First-principles data

the tungsten vanadium chromium nitride WV2CrN4 (Cmmm) was studied in DFT-r2SCAN, where its ΔEf equals -0.80 eV/atom. Within DFT-r2SCAN, Rb3CsP2F10 (Pmm2) is found to have a ΔEf of -2.69 eV/atom. NbSn2PtTe8 (P3m1) was studied in rev-vdW-DF2, where its ΔEf equals -0.21 eV/atom. Within DFT-r2SCAN, intermetallic TaPt2Ni (I-4m2) is found to have a ΔEf of -0.63 eV/atom.